| crystal | symmetry | system | functional | average carrier speed at the Fermi level [×10⁵ m/s] |
|---|---|---|---|---|
| RbAu5 | P6/mmm, no. 191 | r²SCAN geometry | HSE06 | 11.2 |
| delta-Ga | - | r²SCAN geometry | HSE06 | 11.1 |